Q: What does PBEsol+DMFT give for the YMnVSi$_{2}$ (100) surface (space group #119) (5.7 Å film)?
A: The largest long-lived d-shell local moment in the paramagnetic state is 2.321 μ_B and the max. d-shell μ$_{inst}$ is 2.868 μ_B.